Task: estimate the r²SCAN-D4//ωB97X-D3(BJ) result for the pre-reactive complex for the silylation reaction MoBr4 + Si2H6 → Mo(SiH3)Br3 + SiH3Br in the gas phase (triplet) (remark: not checked against measurements).
Answer: enthalpy at 298 K relative to the separated reactants -2.9 kJ/mol